Si(111):H (1 H per top Si) + 2.6 HF/nm², recoil ejection of H from the surface, H recoil perpendicular to and away from the surface, site 1.44 Å below the outermost atom, 1 H–Si surface bond, cell area 1.15 nm², 0 K by r2SCAN molecular dynamics (remark: this method missed its lab check on differences between elements' cohesive energies) => min. recoil energy required for ejection 3.78 eV, threshold recoil energy / frozen-atom removal energy 1.04
β-Si3N4(0001) with 6.0 NH2 and 6.0 NH per nm², then modified (NH2 replaced by Cl: 0.7 per nm²), recoil ejection of Cl from the surface, Cl recoil perpendicular to and away from the surface, site 0.48 Å below the outermost atom, 1 Cl–Si surface bond, cell area 1.50 nm², 0 K by r2SCAN molecular dynamics (remark: not checked against measurements; the fragment may still share charge with the slab where its flight was stopped) => min. recoil energy required for ejection 6.26 eV, threshold recoil energy / frozen-atom removal energy 1.27
initially bare α-quartz SiO2(0001), closed by siloxane bridges, then modified (added HF: 0.7 per nm²), recoil ejection of F from the surface, outward normal impulse on an outermost fluorine atom bound to 1 surface silicon atom, 1.44 nm² simulation cell at 0 K by r2SCAN molecular dynamics (remark: not checked against measurements) => min. recoil energy required for ejection 8.13 eV, threshold recoil energy / frozen-atom removal energy 1.15